Simulation summary

| compound | space group | case | method | remark | electronic density of states near the Fermi level (within about 0.4 eV) [states/eV per atom] |
|---|---|---|---|---|---|
| SrPtIn2 | P21/m | - | DFT (PBEsol) | - | 0.425 |
| ZrTa₂N₄ | #63 | As_{N} (next to 4 Ta), x_As = 4.17% | hybrid DFT (HSE06) | doubtful: the cells may differ in a second way, such as a distortion that only some of them made, so their differences needn't come from the stated change | 0.110 |